Computed values

crystal & space group & case & functional & remark & surface energy γ [J/m^2] \\
\hline
Sc2Ir3Al9 & Cmcm & (310) surface & DFT (r2SCAN) & - & 1.67 \\
(1 0 $\bar{1}$) Ge$_8$Se$_{24}$Si$_3$Zr surface & No. 1 & - & r2SCAN+rVV10 & - & 0.51 \\
(0 0 1) BiLa$_2$LiO$_6$ surface & No. 14 & - & DFT (r2SCAN) & may be polar & 1.62 \\
(1 $\bar{2}$ 0) Ca$_{17}$CuMo$_5$O$_{36}$Re surface & No. 1 & - & DFT (r2SCAN) & may be polar & 0.95 \\
(1 0 2) CoOs$_3$Si$_6$ surface & No. 116 & - & DFT (r2SCAN) & - & 1.62 \\
TiVN2 & R-3m & (10-14) surface & DFT (r2SCAN) & - & 1.23 \\
(0001) Ca$_7$Cd$_2$S$_6$Se$_3$ surface & No. 164 & - & r2SCAN+rVV10 & - & 0.75 \\
ThW6S8 & R-3 & (10-11) surface & DFT (r2SCAN) & - & 0.83 \\